Formula; Symmetry; Method; Result
At4TeTl2; #139; r2SCAN+rVV10; "average Bader charge of Tl 0.56 e; average Bader charge of Te 0.20 e; average Bader charge of At -0.33 e"
NbO4Ru; #109; DFT-r2SCAN; "average Bader charge of Ru 1.65 e; average Bader charge of Nb 2.78 e; average Bader charge of O -1.11 e"
K2O12PuW3; #166; r2SCAN+U; "average Bader charge of K 0.92 e; average Bader charge of Pu 2.56 e; average Bader charge of W 3.26 e; average Bader charge of O -1.18 e"
C12H11Cl2N3Zn; P-1; r2SCAN+rVV10; "average Bader charge of Zn 1.19 e; average Bader charge of C 0.21 e; average Bader charge of N -1.34 e; average Bader charge of H 0.15 e; average Bader charge of Cl -0.68 e"
CrPt2Rh8; #12; DFT-r2SCAN; "average Bader charge of Cr 1.04 e; average Bader charge of Rh -0.06 e; average Bader charge of Pt -0.29 e"
F6NiRb2Sr; #225; r2SCAN+U; "average Bader charge of Rb 0.90 e; average Bader charge of Sr 1.69 e; average Bader charge of Ni 1.49 e; average Bader charge of F -0.83 e"
FMoO4Sc; #12; DFT-r2SCAN; "average Bader charge of Sc 2.22 e; average Bader charge of Mo 2.78 e; average Bader charge of O -1.06 e; average Bader charge of F -0.76 e"
BaIn11Sn; #12; DFT-r2SCAN; "average Bader charge of Ba 1.28 e; average Bader charge of In -0.08 e; average Bader charge of Sn -0.34 e"